Simulation summary

| crystal | symmetry | method | effective mass of electrons [m0] |
|---|---|---|---|
| Al2PAs | Pca21 | PBEsol | 0.12 |